| Compound | Space group | Case | Theory | Remark | Result |
|---|---|---|---|---|---|
| Ba3CaTe4 | Cmmm | +2% biaxial strain in the (001) plane | DFT-PBEsol | - | E<sub>strain</sub> 5.853 meV per atom; mean in-plane stress σ<sub>∥</sub> (positive = tensile) 1.164 GPa |
| PdIn2 | I4/mcm | +1.6% biaxial strain in the (100) plane | DFT (r2SCAN) | doubtful | E<sub>strain</sub> 3.420 meV per atom |
| Ca4PbTe5 | I4/mmm | +5.4% shear strain between [100] and [001] | DFT (r2SCAN) | - | E<sub>strain</sub> 5.507 meV per atom; shearing stress 0.989 GPa |
| TlLiNa<sub>2</sub>I<sub>4</sub> | #65 | (010) biaxial strain, ε = -0.5% | DFT (LDA) | - | E<sub>strain</sub> 0.244 meV per atom; mean in-plane stress σ<sub>∥</sub> (positive = tensile) -0.261 GPa |
| GeSi3 | P-4m2 | +3% shear strain between [100] and [001] | GFN1-xTB (tight binding) | - | E<sub>strain</sub> 3.331 meV per atom; shearing stress 1.569 GPa |
| Al<sub>8</sub>P<sub>4</sub>As<sub>3</sub>Sb | #156 | [11-20] axis strained uniaxially by -0.75% | r2SCAN+SOC | - | E<sub>strain</sub> 0.487 meV per atom; axial stress under uniaxial loading (tensile positive) -0.931 GPa |
| SnCdNa<sub>2</sub>S<sub>4</sub> | #82 | +1.12% shear deformation between [110] and [001] | OFR2 | doubtful: the cell may not be fully relaxed | E<sub>strain</sub> 0.039 meV per atom |
| SnPbSeS | #25 | (100) biaxial strain, ε = +1% | DFT-PBEsol | - | E<sub>strain</sub> 1.528 meV per atom; mean in-plane stress σ<sub>∥</sub> (positive = tensile) 0.923 GPa |
| NbGaO<sub>4</sub> | #12 | (010) biaxial strain, ε = +1.5% | DFT (r2SCAN) | - | E<sub>strain</sub> 5.216 meV per atom; mean in-plane stress σ<sub>∥</sub> (positive = tensile) 4.317 GPa |
| In<sub>2</sub>PAs | #156 | (0001) biaxial strain, ε = +2.4% | DFT-PBEsol | - | E<sub>strain</sub> 11.67 meV per atom; mean in-plane stress σ<sub>∥</sub> (positive = tensile) 2.799 GPa |
| CaF<sub>2</sub> | #225 | [110] axis strained uniaxially by +2% | WC | - | E<sub>strain</sub> 1.551 meV per atom; axial stress under uniaxial loading (tensile positive) 1.889 GPa |
| AlGaBeSe<sub>4</sub> | #82 | (001)-plane biaxial strain: +1.6%, cell clamped out of plane | DFT-PBEsol | - | E<sub>strain</sub> 3.774 meV per atom; mean in-plane stress σ<sub>∥</sub> (positive = tensile) 1.663 GPa |